Calculated properties

DFT (r2SCAN) run on LuZn15Ge16P32 [I-4] finished: crystal density = 4.24 g/cm³, energy above the lowest-energy combination of other phases = 45 meV per atom, atomisation energy per atom = 3.36 eV/atom, total DOS at the Fermi energy = 0.15 per eV per atom
r2SCAN+rVV10 run on InSbO4 [Cmmm, #65] finished: crystal density = 6.80 g/cm³, energy above the lowest-energy combination of other phases = 24 meV per atom, atomisation energy per atom = 4.54 eV/atom [experiment: InSbO4 (tetragonal, P42/mnm): density = 6.89 g/cm³ (calculated from lattice parameters)]
r2SCAN+rVV10 run on KPt2In2 [I4/mmm, #139] finished: crystal density = 9.44 g/cm³, atomisation energy per atom = 4.12 eV/atom, total DOS at the Fermi energy = 0.501 per eV per atom
DFT (r2SCAN) run on Ba7Sr8MnO16 [C2/m, #12] finished: crystal density = 5.50 g/cm³, energy above the lowest-energy combination of other phases = 83 meV per atom, atomisation energy per atom = 5.16 eV/atom
DFT (r2SCAN) run on Li2MgFeSi5O13 [P-1, #2] finished: crystal density = 2.97 g/cm³, energy above the lowest-energy combination of other phases = 33 meV per atom, atomisation energy per atom = 5.95 eV/atom
r2SCAN+rVV10 run on SrMo6Te6 [P-6, #174] finished: crystal density = 6.96 g/cm³, energy above the lowest-energy combination of other phases = -20 meV per atom, atomisation energy per atom = 4.61 eV/atom
DFT (r2SCAN) run on TiIrSi [Pnma, #62] finished: crystal density = 10.27 g/cm³, energy above the lowest-energy combination of other phases = -134 meV per atom, atomisation energy per atom = 6.56 eV/atom, total DOS at the Fermi energy = 0.75 per eV per atom
r2SCAN+rVV10 run on BiScSe3 [Pnma, #62] finished: crystal density = 6.15 g/cm³, energy above the lowest-energy combination of other phases = 17 meV per atom, atomisation energy per atom = 4.16 eV/atom
DFT (r2SCAN) run on V20GaSi4C7 [Cmm2] finished: crystal density = 6.08 g/cm³, energy above the lowest-energy combination of other phases = 75 meV per atom, atomisation energy per atom = 5.79 eV/atom, total DOS at the Fermi energy = 0.42 per eV per atom
DFT (r2SCAN) run on Ag2CdSiS4 [Pc, #7] finished: crystal density = 4.51 g/cm³, atomisation energy per atom = 3.49 eV/atom
r2SCAN+rVV10 run on Y2Ag2InSn [P3m1, #156] finished: crystal density = 7.37 g/cm³, energy above the lowest-energy combination of other phases = 23 meV per atom, atomisation energy per atom = 4.10 eV/atom, total DOS at the Fermi energy = 0.43 per eV per atom
r2SCAN+U run on Co2GeO4 [Fd-3m, #227] finished: crystal density = 5.84 g/cm³, energy above the lowest-energy combination of other phases = -14 meV per atom
DFT (r2SCAN) run on Y15VO16(O2)8 [Cm] finished: crystal density = 5.19 g/cm³, energy above the lowest-energy combination of other phases = 97 meV per atom, atomisation energy per atom = 6.42 eV/atom
r2SCAN+rVV10 run on Ge4As2Te7 [R-3m, #166] finished: crystal density = 6.27 g/cm³, energy above the lowest-energy combination of other phases = 37 meV per atom, atomisation energy per atom = 3.06 eV/atom [experiment: density = 6.3 g/cm³ (trigonal, X-ray density)]
r2SCAN+U run on SrNi4O8 [R-3m, #166] finished: crystal density = 4.50 g/cm³, energy above the lowest-energy combination of other phases = 38 meV per atom
DFT-PBEsol run on Hf5ZrN6 [C2/m, #12] finished: crystal density = 12.88 g/cm³, energy above the lowest-energy combination of other phases = 22 meV per atom, total DOS at the Fermi energy = 0.29 per eV per atom